Computed values

When the oxygen vacancy (V_O) with adjacent yttrium-for-hafnium substitution (2 Y for 2 Hf) near the interface of amorphous In2O3 with amorphous HfO2 (0.0 Å into the amorphous HfO2 from interface 1) is calculated with r²SCAN (remark: one site in one model; a lower structure may be missing; not checked against measurements), the passivation reaction energy (negative if exothermic) exchanging atoms with hcp Y and hcp Hf (Fermi level at mid-gap of amorphous In2O3) is 3.20 eV.